DFT results

At the r2SCAN+rVV10 level, the reaction N-H* + WCl5 → N-WCl4* + HCl at a full inhibitor layer of acetic acid (bound by AcOH + NH2* → C2H3O2* + NH3; 4.3 per nm²), less one molecule per cell, on amorphous Si$_{3}$N$_{4}$ with surface densities of 4.3 NH$_{2}$ and 4.3 NH per nm² (lateral cell area: 1.16 nm²) (remark: an unconfirmed saddle; one patch of a glass that a learned potential made; the slab has a lower form) shows a reacting W-N distance at the transition state of 1.97 Å, a reacting N-H distance at the transition state of 1.50 Å, a reacting W-Cl distance at the transition state of 2.67 Å and a reacting H-Cl distance at the transition state of 1.44 Å.